We ran DFT-r2SCAN on Pd3Se in Cmcm, no. 63 and found that its net magnetization is 0.00 μB/atom.
We ran DFT-r2SCAN on Mg5SeS4 in C2/m, no. 12 and found that its net magnetization is 0.00 μB/atom.
We ran DFT-r2SCAN on LuIn in P4/mmm, no. 123 and found that its net magnetization is 0.00 μB/atom.
When distorted 1T-NbTe2 is calculated with rev-vdW-DF2, the net magnetization is 0.00 μB/atom.
When Sb4Se3S3 in Pmc21, no. 26 is calculated with r²SCAN+rVV10, the net magnetization is 0.00 μB/atom.
We ran r²SCAN+rVV10 on Mg6Ge2Si in Immm, no. 71 and found that its net magnetization is 0.00 μB/atom.
We ran HSE06+D3 on ZrAsS in P4/nmm and found that its net magnetization is 0.00 μB/atom.
We ran r²SCAN+U on Mn5Ti(PO4)6 in P21, no. 4 and found that its net magnetization is 0.00 μB/atom.
We ran DFT-r2SCAN on Ba6ZrS8 in Fm-3m and found that its net magnetization is 0.00 μB/atom.
When Cu2Te3 in C2/m is calculated with rev-vdW-DF2, the net magnetization is 0.00 μB/atom.
We ran DFT-HSE06 on Li2CaSiO4 in I-42m, no. 121 and found that its net magnetization is 0.00 μB/atom.
We ran DFT-r2SCAN on FeRh2Cd in Fm-3m, no. 225 and found that its net magnetization is 1.14 μB/atom.